{"compound": "SrBSe3", "space_group": "P21/c", "method": "r²SCAN + spin-orbit coupling", "valence-band spin-splitting energy [meV]": 0.00, "spin-splitting coefficient α_VB [eV Å]": 0.00, "spin splitting Δ_CB [meV]": 0.00, "spin-splitting parameter α of the conduction band [eV Å]": 0.00}
{"compound": "C9H7N3O", "space_group": "C2/c", "method": "r²SCAN + spin-orbit coupling", "valence-band spin-splitting energy [meV]": 0.00, "spin-splitting coefficient α_VB [eV Å]": 0.00, "spin splitting Δ_CB [meV]": 0.00, "spin-splitting parameter α of the conduction band [eV Å]": 0.00}
{"compound": "AgI (silver(I) iodide)", "space_group": "P63mc", "method": "r²SCAN + spin-orbit coupling", "valence-band spin-splitting energy [meV]": 0.00, "spin splitting Δ_CB [meV]": 0.00}
{"compound": "Cs2RbRhCl6", "space_group": "Fm-3m", "method": "r²SCAN + spin-orbit coupling", "valence-band spin-splitting energy [meV]": 0.00, "spin-splitting coefficient α_VB [eV Å]": 0.00, "spin splitting Δ_CB [meV]": 0.00, "spin-splitting parameter α of the conduction band [eV Å]": 0.00}
{"compound": "SrPtTeO6", "space_group": "P312", "method": "r²SCAN + spin-orbit coupling", "valence-band spin-splitting energy [meV]": 150, "spin splitting Δ_CB [meV]": 93}
{"compound": "C8H14N6S2Zn", "space_group": "P-1", "method": "r²SCAN + spin-orbit coupling", "valence-band spin-splitting energy [meV]": 0.00, "spin-splitting coefficient α_VB [eV Å]": 0.00, "spin splitting Δ_CB [meV]": 0.00, "spin-splitting parameter α of the conduction band [eV Å]": 0.00}
{"compound": "Cs6H5Br", "space_group": "C2/m", "method": "r²SCAN + spin-orbit coupling", "valence-band spin-splitting energy [meV]": 0.00, "spin-splitting coefficient α_VB [eV Å]": 0.00, "spin splitting Δ_CB [meV]": 0.00, "spin-splitting parameter α of the conduction band [eV Å]": 0.00}
{"compound": "Ba3YAs3", "space_group": "P21/c", "method": "r²SCAN + spin-orbit coupling", "valence-band spin-splitting energy [meV]": 0.00, "spin-splitting coefficient α_VB [eV Å]": 0.00, "spin splitting Δ_CB [meV]": 0.00, "spin-splitting parameter α of the conduction band [eV Å]": 0.00}
{"compound": "Ge2Br3F", "space_group": "C2/m", "method": "r²SCAN + spin-orbit coupling", "valence-band spin-splitting energy [meV]": 0.00, "spin-splitting coefficient α_VB [eV Å]": 0.00, "spin splitting Δ_CB [meV]": 0.00, "spin-splitting parameter α of the conduction band [eV Å]": 0.00}
{"compound": "K6HgF8", "space_group": "R-3", "method": "r²SCAN + spin-orbit coupling", "valence-band spin-splitting energy [meV]": 0.00, "spin-splitting coefficient α_VB [eV Å]": 0.00, "spin splitting Δ_CB [meV]": 0.00, "spin-splitting parameter α of the conduction band [eV Å]": 0.00}
{"compound": "C10H13NO3", "space_group": "P-1", "method": "r²SCAN + spin-orbit coupling", "valence-band spin-splitting energy [meV]": 0.00, "spin-splitting coefficient α_VB [eV Å]": 0.00, "spin splitting Δ_CB [meV]": 0.00, "spin-splitting parameter α of the conduction band [eV Å]": 0.00}
{"compound": "ZrNAt", "space_group": "Pmmn", "method": "r²SCAN + spin-orbit coupling", "valence-band spin-splitting energy [meV]": 0.00, "spin-splitting coefficient α_VB [eV Å]": 0.00, "spin splitting Δ_CB [meV]": 0.00, "spin-splitting parameter α of the conduction band [eV Å]": 0.00}
{"compound": "Na3TaSe3S", "space_group": "R3m", "method": "r²SCAN + spin-orbit coupling", "valence-band spin-splitting energy [meV]": 5, "spin-splitting coefficient α_VB [eV Å]": 0.08, "spin splitting Δ_CB [meV]": 7, "spin-splitting parameter α of the conduction band [eV Å]": 0.11}
{"compound": "C14H12ClNO2S", "space_group": "P-1", "method": "r²SCAN + spin-orbit coupling", "valence-band spin-splitting energy [meV]": 0.00, "spin-splitting coefficient α_VB [eV Å]": 0.00, "spin splitting Δ_CB [meV]": 0.00, "spin-splitting parameter α of the conduction band [eV Å]": 0.00}
{"compound": "CeClF3", "space_group": "C2/m", "method": "r²SCAN + spin-orbit coupling", "valence-band spin-splitting energy [meV]": 0.00, "spin-splitting coefficient α_VB [eV Å]": 0.00, "spin splitting Δ_CB [meV]": 0.00, "spin-splitting parameter α of the conduction band [eV Å]": 0.00}
{"compound": "C14H16FN5O3", "space_group": "P-1", "method": "r²SCAN + spin-orbit coupling", "valence-band spin-splitting energy [meV]": 0.00, "spin-splitting coefficient α_VB [eV Å]": 0.00, "spin splitting Δ_CB [meV]": 0.00, "spin-splitting parameter α of the conduction band [eV Å]": 0.00}